Task: estimate the r2SCAN meta-GGA result for Hf5PtZn4 in #123.
Answer: reflectance at 450 nm 54 %, reflectance at 550 nm 57 %, reflectance at 633 nm 57 % and reflectance at 650 nm 57 %

Q: What does r2SCAN meta-GGA give for ScCuAu4Al2 in #166?
A: The reflectance at 450 nm is 53 %, the reflectance at 550 nm is 54 %, the reflectance at 633 nm is 63 % and the reflectance at 650 nm is 66 %.

Task: estimate the r2SCAN+rVV10 result for La2YTe4 in I-42d.
Answer: reflectance at 450 nm 37 %, reflectance at 550 nm 36 %, reflectance at 633 nm 30 % and reflectance at 650 nm 29 %

Task: estimate the r2SCAN meta-GGA result for Sc2NbRu3 in Cmmm.
Answer: reflectance at 450 nm 53 %, reflectance at 550 nm 53 %, reflectance at 633 nm 54 % and reflectance at 650 nm 55 %

Q: What does r2SCAN meta-GGA give for Sr3Ni4As4 in #71?
A: The reflectance at 450 nm is 36 %, the reflectance at 550 nm is 44 %, the reflectance at 633 nm is 43 % and the reflectance at 650 nm is 45 %.

Task: estimate the r2SCAN meta-GGA result for Ca2Cu2As3 in #63.
Answer: reflectance at 450 nm 38 %, reflectance at 550 nm 31 %, reflectance at 633 nm 24 % and reflectance at 650 nm 23 %

Q: What does r2SCAN meta-GGA give for La2Cu5Zn in Cmcm?
A: The reflectance at 450 nm is 51 %, the reflectance at 550 nm is 55 %, the reflectance at 633 nm is 65 % and the reflectance at 650 nm is 66 %.

Q: What does r2SCAN meta-GGA give for Y2Au4Ga3Ge in #115?
A: The reflectance at 450 nm is 49 %, the reflectance at 550 nm is 55 %, the reflectance at 633 nm is 60 % and the reflectance at 650 nm is 61 %.

Task: estimate the r2SCAN meta-GGA result for C14 Laves phase HoTc2.
Answer: reflectance at 450 nm 62 %, reflectance at 550 nm 63 %, reflectance at 633 nm 65 % and reflectance at 650 nm 66 %

Q: What does r2SCAN meta-GGA give for La2Rh2CuGe3 in #38?
A: The reflectance at 450 nm is 45 %, the reflectance at 550 nm is 43 %, the reflectance at 633 nm is 49 % and the reflectance at 650 nm is 50 %.

Task: estimate the r2SCAN meta-GGA result for PrZn5 in #191.
Answer: reflectance at 450 nm 58 %, reflectance at 550 nm 56 %, reflectance at 633 nm 54 % and reflectance at 650 nm 54 %

Task: estimate the r2SCAN meta-GGA result for La2TaPt4Ge3 in #115.
Answer: reflectance at 450 nm 48 %, reflectance at 550 nm 45 %, reflectance at 633 nm 45 % and reflectance at 650 nm 45 %

Task: estimate the r2SCAN meta-GGA result for Cu2Ag7 in #12.
Answer: reflectance at 450 nm 67 %, reflectance at 550 nm 85 %, reflectance at 633 nm 94 % and reflectance at 650 nm 95 %

Task: estimate the r2SCAN meta-GGA result for Sc4PdPt2Zn in R-3m.
Answer: reflectance at 450 nm 24 %, reflectance at 550 nm 34 %, reflectance at 633 nm 51 % and reflectance at 650 nm 54 %

Task: estimate the r2SCAN+rVV10 result for PrAgSb2 in #129.
Answer: reflectance at 450 nm 45 %, reflectance at 550 nm 45 %, reflectance at 633 nm 45 % and reflectance at 650 nm 45 %

Task: estimate the r2SCAN meta-GGA result for Sr2Cu4InGa3 in #115.
Answer: reflectance at 450 nm 64 %, reflectance at 550 nm 71 %, reflectance at 633 nm 72 % and reflectance at 650 nm 72 %

Task: estimate the r2SCAN meta-GGA result for Pd3Pt2Au3 in #71.
Answer: reflectance at 450 nm 59 %, reflectance at 550 nm 64 %, reflectance at 633 nm 68 % and reflectance at 650 nm 69 %

Q: What does r2SCAN meta-GGA give for SrCa2Pd6PtB2 in #166?
A: The reflectance at 450 nm is 50 %, the reflectance at 550 nm is 58 %, the reflectance at 633 nm is 57 % and the reflectance at 650 nm is 58 %.

Task: estimate the r2SCAN meta-GGA result for SrPd2AuGe in #129.
Answer: reflectance at 450 nm 51 %, reflectance at 550 nm 55 %, reflectance at 633 nm 59 % and reflectance at 650 nm 59 %

Task: estimate the r2SCAN meta-GGA result for Sr2Au4AlGe3 in #115.
Answer: reflectance at 450 nm 49 %, reflectance at 550 nm 50 %, reflectance at 633 nm 54 % and reflectance at 650 nm 56 %

Q: What does r2SCAN meta-GGA give for La8AgAl2 in Immm?
A: The reflectance at 450 nm is 65 %, the reflectance at 550 nm is 69 %, the reflectance at 633 nm is 67 % and the reflectance at 650 nm is 67 %.

Q: What does r2SCAN meta-GGA give for YAuIn2 in #63?
A: The reflectance at 450 nm is 57 %, the reflectance at 550 nm is 58 %, the reflectance at 633 nm is 59 % and the reflectance at 650 nm is 59 %.

Task: estimate the r2SCAN meta-GGA result for La4Pd3Zn in #25.
Answer: reflectance at 450 nm 43 %, reflectance at 550 nm 49 %, reflectance at 633 nm 54 % and reflectance at 650 nm 54 %

Task: estimate the r2SCAN meta-GGA result for Sr5Pd2In in #140.
Answer: reflectance at 450 nm 52 %, reflectance at 550 nm 54 %, reflectance at 633 nm 55 % and reflectance at 650 nm 55 %